Mn₄CrS₅ (No. 36) was studied in r2SCAN+rVV10, where its volume per atom equals 20.8 Å³ per atom.

Within r2SCANh, Zn₂SiS₄ (No. 26) is found to have a calculated direct band gap of 4.36 eV, a mass density of 3.29 g/cm^3 and a decomposition energy ΔEd (compound minus competing phases) of 10 meV/atom.

KBa₄Bi₃O (No. 140) was studied in HSE06, where its magnetization M equals 0.00 μB per atom.

RuIrF₆ (No. 148) was studied in r2SCAN, where its magnetization M equals 0.12 μB per atom.

Within r2SCAN, Rb2S (Pnma) is found to have an enthalpy of formation of -1.20 eV atom⁻¹. As measured, Rb2S (Fm-3m) has a formation enthalpy of -348.3 kJ/mol (298 K).

Within r2SCAN, KLiFeS₂ (No. 8) is found to have a calculated VBM–CBM gap of 1.05 eV.

Tl₂Hg₃Te₄ (No. 15) was studied in r2SCAN+rVV10, where its enthalpy of formation equals -0.24 eV atom⁻¹.

Within r2SCAN, Li2Ba2BeSi5O14 (C2) is found to have a volume per atom of 12.2 Å³ per atom.

LiSr₂ReN₄ (No. 11) was studied in HSE06, where its calculated VBM–CBM gap equals 2.86 eV.

NaMn₄O₈ (No. 12) was studied in r2SCAN+U, where its volume per atom equals 12.6 Å³ per atom.

Within r2SCAN+rVV10, CsMg₄P₃ (No. 123) is found to have a volume per atom of 24.7 Å³ per atom.

LaRu₂ (No. 194) was studied in PBEsol, where its mass density equals 10.34 g/cm^3 and its DOS at EF equals 1.05 per eV per atom.